Pb₂Ge₂SeSTe₂ (space group No. 6) by DFT-PBEsol -> electron effective mass m* 0.21 m₀
Ag₂SrSe₂ (space group No. 164) by MS1 -> electron effective mass m* 0.12 m₀
GaLuSe₂ (space group No. 6) by DFT-r2SCAN -> electron effective mass m* 0.21 m₀
In2BiSbS2 (space group Cm) by r2SCAN+rVV10 -> electron effective mass m* 0.17 m₀
Cd₂MgBeTe₄ (space group No. 111) by DFT-PBEsol -> electron effective mass m* 0.13 m₀
RbCsTeF₄Br₂ (space group No. 119) by DFT-r2SCAN (remark: doubtful) -> electron effective mass m* 0.69 m₀
Li2AgPO4 (space group I-42m) by DFT-PBEsol -> electron effective mass m* 0.46 m₀
TaPb₂ScO₆ (space group No. 38) by DFT (LDA) (remark: doubtful) -> electron effective mass m* 1.18 m₀